| Formula | Symmetry | System | Functional | Result |
|---|---|---|---|---|
| Ba2TiSnO6 | Amm2 | -2% uniaxial strain along [001] | DFT (r2SCAN) | hole effective mass (harmonic mean over directions) 1.205 m_e; elastic strain energy 4.029 meV atom⁻¹; uniaxial stress (tension positive) -4.516 GPa |
| NiAg₂Al₃ | P4/mmm | under biaxial strain of -1.5% in the (001) plane | revTPSS | N(E) within ~0.2 eV of EF 0.309 states/eV per atom |